{"compound": "Fe2TeO6 (iron(III) tellurate)", "space_group": "P4_2/mnm, #136", "method": "r2SCAN+U", "total magnetic moment per atom [μB/atom]": 0.00}